Computed values

TiZr₂Pb₃O₉ (space group Cm), Pb-site Bi (7-fold site), 1 in 9 by r²SCAN+rVV10 → energy of substitution 1.9 eV
PtSbSe (space group P2₁3), Sb-site Bi, 1 in 16 by HSE06 → energy of substitution 0.2 eV
ordered WS₀.₅Se₀.₅Te (space group P3m1), S-site P, 1 in 4 by LDA (remark: doubtful: it includes the strain energy of another functional's geometry) → energy of substitution 1.4 eV
V5Sb4 (space group I4/m), W substituting for V (12-fold site), 1 in 15 by PBEsol → energy of substitution 0.2 eV
1T-NbS₂ (space group P3̄m1), Nb-site vanadium, 1 in 9 by PET-OMat-S (machine-learned potential) (remark: doubtful: it includes the strain energy of another functional's geometry) → energy of substitution 0.4 eV
Pd2In3 (space group P-3m1), Ca substituting for In (11-fold site), 1 in 18 by PBEsol → energy of substitution -0.3 eV
Sr2RhPtN (space group P4/mmm), C substituting for N, 1 in 6 by HSE06 → energy of substitution 1.6 eV
auricupride (Cu₃Au), Au-site Hf, 1 in 8 by HSE06 → energy of substitution 0.6 eV
ordered SnS₁.₅Te₀.₅, S-site N (site 2 of 3) in a sheet, 1 in 18 by PET-OMat-S (machine-learned potential) → energy of substitution 1.9 eV
TaMgSrBaO₆ (space group F4̄3m), Sr-site Zr, 1 in 4 by r²SCAN+SOC (remark: doubtful: it includes the strain energy of another functional's geometry) → energy of substitution -4.2 eV
ordered In₀.₅Ga₀.₂₅Al₀.₂₅As (space group Pm), As-site O (next to 1 Ga and 3 In), 1 in 16 by LDA (remark: doubtful: it includes the strain energy of another functional's geometry) → energy of substitution -1.8 eV
β′-MoO₃, Mo-site Mn (4-fold site), 1 in 8 by r2SCAN (remark: doubtful: it includes the strain energy of another functional's geometry) → energy of substitution 5.0 eV